Calculations on Hf1 Ir1 Si1 (space group Pnma) with MACE-MPA-0 (machine-learned potential) yield a lowest optical phonon at the zone centre (negative if imaginary) of 83.94 cm⁻¹.
With WC, we obtain for FeAg3 (space group Pm-3m) (remark: not the ground state) an elastic constant C11 of 133.3 GPa, an elastic constant C12 of 115.4 GPa, an elastic constant C44 of 17.99 GPa, a Poisson's ratio (Hill average) of 0.446, a longitudinal speed of sound in a polycrystal of 3.764 km/s and a transverse speed of sound in a polycrystal of 1.175 km/s.
Calculations on Bi1 Fe1 Sb1 Sc3 Ti3 (space group P-6) with r2SCAN yield a lattice constant a of 7.353 Å, a lattice constant c of 3.951 Å, a density of 5.970 g/cm³ and a mean distance to the nearest neighbour of 2.742 Å.
With r2SCAN+SOC, we obtain for RhNiCu3Al5 (space group P4mm) (-1% biaxial strain in the (100) plane) a density of states within about 0.2 eV of the Fermi level of 0.284 states/eV per atom.
With PBEsol, we obtain for BaYAgSe3 (space group Cmcm) (-1% biaxial strain in the (001) plane) an energy relative to the unstrained cell of 2.018 meV/atom and a mean in-plane stress, positive in tension of -1.129 GPa.
With PBEsol, we obtain for Se4 Zr5 (space group I4/m) a density of states within about 0.2 eV of the Fermi level of 0.644 states/eV per atom.
With LAK, we obtain for Cr1 Mn1 Pt6 (space group P4/mmm) a calculated band gap of 0.0 eV.
With BLYP, we obtain for CrV2NbN4 (space group C2/m) a density of states within about 0.2 eV of the Fermi level of 0.519 states/eV per atom, a spin polarisation near the Fermi level of 9.73 % and a largest spin moment on one atom of 2.187 μB.